Simulation summary

1. Mg₁₂In₃Al intermetallic (P4/mmm): r²SCAN Vzz(Al) -0.04 ×10²¹ V/m², ηQ(Al) 0.00, Al quadrupolar coupling constant CQ (absolute value) 0.155 MHz, maximum aluminum nuclear quadrupole resonance (NQR) frequency 0.047 MHz
2. sodium lithium magnesium chloride (NaLiMgCl₄) (Imma): HSE06 calculated band-gap energy 6.54 eV
3. ScTi₂Sn intermetallic (Cmcm): r²SCAN imaginary dielectric function ε2 (interband only) at 0.5 eV 32, imaginary dielectric function ε2 (interband only) at 0.75 eV 38, imaginary dielectric function ε2 (interband only) at 1 eV 34, imaginary dielectric function ε2 (interband only) at 1.25 eV 33, imaginary dielectric function ε2 (interband only) at 1.5 eV 31, imaginary dielectric function ε2 (interband only) at 2 eV 25
4. Sc₅CuAg₄ intermetallic (P4/mmm): r²SCAN Bader partial charge averaged over Sc sites 1.53 e, Bader partial charge averaged over Cu sites -1.56 e, Bader partial charge averaged over Ag sites -1.53 e